Formula  Symmetry  System  Theory  Remark  Result  experimental value
paramontroseite VO2  Pnma  O migration by the vacancy mechanism, path: the easiest  r2SCAN+U on a learned potential's paths  -  migration barrier 0.30 eV  -
orthorhombic Ge3Ru2  -  boron-for-germanium substitution, 8d site (0.17, 0.07, 0.59), growth conditions most favorable to the defect  r2SCAN with HSE06 band edges  -  formation energy with the Fermi level at midgap 1.22 eV  -
PtS2  R-3m  (0001) surface, ending in S over Pt  r2SCAN+rVV10  -  work of cleavage 12.6 meV/Å²; mean in-plane tensile surface stress 0.0 N/m  -
YV0.25Fe0.75O3  Pnma  substitutionally disordered alloy  r2SCAN+U  -  alloy mixing energy E_mix 1.6 meV/atom; alloy interaction parameter 0.044 eV per shared site; net spin magnetization 0.00 μ_B/atom; density ρ 5.64 g cm⁻³; volume in excess of the Vegard's law prediction 0.0 %  -
open-framework silicon (Si24)  -  substitutional aluminum dopant, 8f site, fractional coordinates 0, 0.43, 0.16  r2SCAN with HSE06 band edges  -  acceptor level (0/−) below Ec 1.00 eV  Si (Fd-3m): defect level above the valence band 68.5 meV, or 0.0685 eV (single crystal, for Al, acceptor)
N2WZn  P63/mmc  aluminum-for-zinc substitution  HSE06  further charges may be stable  donor level (+/0) above Ev 0.96 eV; donor level (+/0) below Ec 0.00 eV  -
LaO3Tm  Pnma  missing thulium atom  r2SCAN with HSE06 band edges  further charges may be stable  0–0 transition energy for electron capture starting from charge state +1 5.09 eV; Franck-Condon shift dFC for capture of an electron by a center of charge +1 3.39 eV; luminescence band maximum for radiative capture of an electron by the defect with charge +1 1.70 eV; emission FWHM at room temperature for electron capture in charge state +1 1.07 eV  -
As3Ca5  P63/mcm  (10-10) surface, terminated by CaAs over Ca and, on the other side, terminated by Ca over Ca and As  r2SCAN+rVV10  -  average surface energy of the two slab faces 0.94 J/m^2; mean direction-averaged surface stress (tensile positive) 0.8 N/m  -
AlAs3Sr3  Cmce  missing strontium atom, 8f site, fractional coordinates 0, 0.17, 0.15  r2SCAN+rVV10 with HSE06 band edges  further charges may be stable  number of unpaired electrons in the -1 charge state 1; number of unpaired electrons in the -2 charge state 0.00  -
Zn3V2O8  Cmce  -  r2SCAN  -  distance to the convex hull 0.0 meV/atom; cohesion energy 4.96 eV/atom; density ρ 4.91 g cm⁻³  density 5000 kg/m³
InScZr6  P4/mmm  (100) surface, terminated by ScZr2In over 4 Zr and, on the other side, terminated by 4 Zr over ScZr2In  r2SCAN  -  average surface energy of the two slab faces 1.52 J/m^2; mean direction-averaged surface stress (tensile positive) 1.7 N/m  -
U2Ir2Sn  P4/mbm  (100) surface, ending in half a plane of Sn over Ir  r2SCAN  -  work function 4.1 eV  -
B4Ca2Ir5  Fmmm  (010) surface, terminated by 2 B over 4 Ir and, on the other side, terminated by Ca2Ir over 2 B  r2SCAN  -  average surface energy of the two slab faces 1.85 J/m^2; mean direction-averaged surface stress (tensile positive) 0.3 N/m  -
La3AlTiS7  P63  (10-11) surface, ending in half a plane of S over S, from the bulk band edges  r2SCAN  -  electron affinity (EA) 4.1 eV  -
FeN  F-43m  (111) surface, ending in Fe over N, from the bulk band edges  r2SCAN  -  IP 4.4 eV  -
Bi2O4Pd  P4/ncc  (110) surface, terminated by half a plane of Bi over 2 O  r2SCAN  -  surface relaxation Δz of the outer Bi atoms (relative to the slab center, outward positive) -0.52 angstrom  -
α-Al2O3  R-3c  Ca on Al's site  HSE06  another spin is within 0.1 eV  net spin moment at charge +2 3 Bohr magnetons  -
marcasite-type iron diselenide  -  antimony-for-selenium substitution, at the defect's most favorable μ limit  r2SCAN with HSE06 band edges  -  formation energy with the Fermi level at midgap 1.65 eV  -
Ca5MgTe6  C2/m  fluorine-for-tellurium substitution, Wyckoff position 4i (0.26, 0, 0.74)  r2SCAN+rVV10 with HSE06 band edges  -  donor level (+/0) above Ev 2.10 eV; donor level (+/0) below Ec 0.28 eV; acceptor level (0/−) above Ev 2.17 eV; acceptor level (0/−) below Ec 0.21 eV  -
GeIn2S4  C2/m  (201) surface, terminated by S over S and In  r2SCAN  -  mean in-plane tensile surface stress -0.4 N/m  -
AlCs3Ge2O7  C2/c  (061) surface, terminated by half a plane of O over AlO (out of CsAlGe2O2), Cs, CsGe2O (out of CsAlGe2O2), half a plane of O and CsO  r2SCAN  -  occupied surface-state energy relative to the VBM 0.74 eV; onset of empty surface states below the bulk CB edge 0.17 eV; mean in-plane tensile surface stress 0.1 N/m  -
Hf2N2S  P-3m1  (01-11) surface, terminated by N over Hf  r2SCAN  -  surface relaxation Δz of the outer N atoms (relative to the slab center, outward positive) -0.06 angstrom  -
AgBaSe3Y  Cmcm  iron-for-yttrium substitution, at the defect's most favorable μ limit  r2SCAN+rVV10 with HSE06 band edges  -  defect formation energy of the 0 charge state for EF at the valence band edge 1.32 eV; defect formation energy of the -1 charge state for EF at the valence band edge 2.09 eV; defect formation energy of the -2 charge state for EF at the valence band edge 4.39 eV  -
GaMg2N4P  Pmn21  aluminum-for-magnesium substitution  HSE06  -  transition level (+/−) above Ev 3.74 eV; transition level (+/−) below Ec 0.31 eV  -
sinnerite (As4Cu6S9)  -  sulfur on the arsenic site, 1a (0.87, 0.29, 0.37)  r2SCAN with HSE06 band edges  further charges may be stable  number of unpaired electrons in the 0 charge state 1; number of unpaired electrons in the -1 charge state 0.00  -
alpha-quartz silica  P3221  sulfur-for-oxygen substitution adjacent to an aluminum-for-silicon substitution  PBE0  Al_Si–S_O(+3) may not be converged; S_O(+2) may not be converged; the host may rearrange around S_O(+2)  binding energy ((Al_Si–S_O)[3+] formed from Al_Si[+] + S_O[2+], positive if bound) 4.04 eV  -
Ba2Ge  Pnma  (100) surface, terminated by Ba over Ba, from the bulk band edges  r2SCAN  -  IP 1.9 eV  -
Ba(ClO4)2·3H2O  P63/m  (0001) surface, terminated by O3H6 over O, from the bulk band edges  HSE06  -  IP 8.6 eV  -
anatase titanium dioxide  I41/amd  missing oxygen atom adjacent to a nitrogen-for-oxygen substitution  r2SCAN  N_O–v_O(+1) is lower with its parts further apart; a level of N_O–v_O may be missing  binding energy ((N_O–v_O)[+] formed from N_O[−] + v_O[2+], positive if bound) 0.35 eV  -
orthorhombic zinc silicon nitride  -  missing nitrogen atom, 4a (0.11, 0.15, 0.41)  r2SCAN with HSE06 band edges  further charges may be stable  transition level (3+/+) above Ev 0.90 eV; transition level (3+/+) below Ec 3.95 eV; donor level (+/0) above Ev 3.62 eV; donor level (+/0) below Ec 1.24 eV; acceptor level (0/−) above Ev 3.96 eV; acceptor level (0/−) below Ec 0.89 eV  -
ordered Ca3BiAs0.5P0.5  P21/c  missing phosphorus atom  HSE06  -  double donor level (2+/+) above Ev 0.49 eV; double donor level (2+/+) below Ec 0.88 eV; donor level (+/0) above Ev 1.37 eV; donor level (+/0) below Ec 0.00 eV  -
Fe2Te2Y5  Cmcm  (010) surface, terminated by 2 Y over Fe  r2SCAN+rVV10  -  surface relaxation Δz of the outer Y atoms (relative to the slab center, outward positive) -0.25 angstrom  -